Crystal; Space group; Theory; Result
KGdCuO3; C2/m; r2SCAN linear response; "Curie-Weiss temperature from linear response -14 K; Néel temperature in the mean-field approximation (linear response) 458 K"
Li7W5O16; P1, No. 1; r2SCAN linear response; Curie-Weiss temperature from linear response -15 K
Gd2TiO5; Pnma, No. 62; r2SCAN linear response; Curie-Weiss temperature from linear response -15 K